DFT results

| Formula | Case | Method | Remark | Net Bader charge on the adsorbate [e] | Work function change on adsorption [eV] | Highest harmonic wavenumber of the adsorbate [cm-1] |
|---|---|---|---|---|---|---|
| Ru(CH2CHCHCH2)(CO)3(ads) on O-precovered Ru(0001) with an O areal density of 10.1 × 10^14 cm⁻² | 1.59 nm² of surface per periodic cell | rev-vdW-DF2 | a ligand is bound by another atom than usual | -0.10 | -0.82 | 3128 |